| Formula | System | Functional | Remark | Result |
|---|---|---|---|---|
| amorphous SiO2 with 4.1 OH per nm² | band of the Si-O stretch of O bonded to Hf and Si (mixed with the Si-O stretch of OH bonded to Si; antisymmetric Hf-O stretch of O bonded to Hf and Si; the lower in wavenumber of 2 such; one mode per cell) at the reacting site after the step O-H* + O-HfCl3* → (O)2HfCl2* + HCl (earlier: HfCl4 binds at O-H and loses Cl as HCl), 1.5 nm² cell | GGA-PBEsol | not checked against measurements; one small patch, and a learned potential made the glass; the product may have lower forms; rough, from few k-points | in-plane IR intensity per cell (x + y) 770 km/mol |
| p(2×2) asymmetric-dimer phase of bare Si(100) | band of the antisymmetric Si-C stretch of CH3 bonded to Si (mixed with the rock of CH3 bonded to Si; 2 modes per cell) at the reacting site after the step SiMe3(NMe2) → SiMe3* + NMe2*, 1.2 nm² per periodic cell | GGA-PBEsol | not checked against measurements; the product may have lower forms | integrated IR absorption intensity per cell, polarised along the surface normal 0.0 km/mol |
| Ir(111) with no preadsorbed species | band of the C-H stretch of CH bonded to two C and Ru (the lower in wavenumber of 2 such; one mode per cell) at the reacting site after the step Ru(EtCp)2 → C14H17Ru* + H* (Ru(EtCp)2 dissociates at a C-H bond of an ethyl's CH3), 1.0 nm² per periodic cell | GGA-PBEsol | not checked against measurements; the product may have lower forms | integrated IR absorption intensity per cell, polarised along the surface normal 0.3 km/mol |
| Ru(0001) with no preadsorbed species | band of the Ru-O stretch of O bonded to Mo and Ru (one mode per cell) at the reacting site after the step MoO2Cl* → MoO2* + Cl* (earlier: MoO2Cl2 dissociates at its bond to Cl), 1.0 nm² per periodic cell | rev-vdW-DF2 | not checked against measurements; the product may have lower forms | integrated IR absorption intensity per cell, polarised along the surface normal 5.1 km/mol |
| β-Si₃N₄(0001) surface terminated with 6.0 NH₂ and 6.0 NH per nm² | band of the Si-C stretch of CH2 bonded to C and Si (2 modes per cell) at the reacting site after the step N-H* + Si(nPr)Cl3 → N-Si(nPr)Cl2* + HCl, 1.5 nm² per periodic cell | GGA-PBEsol | not checked against measurements; the product may have lower forms | integrated IR absorption intensity per cell, polarised along the surface normal 3.6 km/mol |
| amorphous InGaZnO₄ surface carrying 6.9 × 10¹⁴ OH/cm² | band of the umbrella of CH3 bonded to Ga (one mode per cell) at the reacting site after the step O-GaMe2* + H2O → O-GaMe(OH)* + CH4 (earlier: GaMe3 binds at O-H and loses Me as CH4), 1.2 nm² per periodic cell | rev-vdW-DF2 | not checked against measurements; one small patch, and a learned potential made the glass; the product may have lower forms | integrated IR absorption intensity per cell, polarised along the surface normal 1.4 km/mol |
| Rh(111) with no preadsorbed species | band of the antisymmetric C-H stretch of CH3 bonded to two Rh (one mode per cell) at the reacting site after the step AlMe3 → AlMe2* + Me*, 1.0 nm² per periodic cell | rev-vdW-DF2 | not checked against measurements; the product may have lower forms | integrated IR absorption intensity per cell, polarised along the surface normal 0.1 km/mol |
| hydroxylated monoclinic HfO2(-111), with 2.3 terminal OH and 2.3 bridging OH per nm² | band of the Hf-O stretch of O bonded to Hf and Mo (mixed with the Mo-O stretch of O bonded to three Hf and Mo; the higher in wavenumber of 2 such; one mode per cell) at the reacting site after the step O-MoO2Cl* + H2O → O-MoO2(OH)* + HCl (earlier: MoO2Cl2 binds at O-H and loses Cl as HCl), 1.3 nm² cell | rev-vdW-DF2 | not checked against measurements; the product may have lower forms | integrated IR absorption intensity per cell, polarised along the surface normal 33 km/mol |